Calculated properties

We ran scalar-relativistic r2SCAN on a free pair of neutral fluorine and yttrium atoms (lowest electronic state found, positive if the Y end is positive) and found that its dipole moment (0.15 Å apart) is 2.91 D, its dipole moment (0.2 Å apart) is 0.42 D, its dipole moment (0.25 Å apart) is 0.17 D, its dipole moment (0.3 Å apart) is 2.35 D, its dipole moment (0.35 Å apart) is 2.76 D and its dipole moment (0.4 Å apart) is 3.04 D.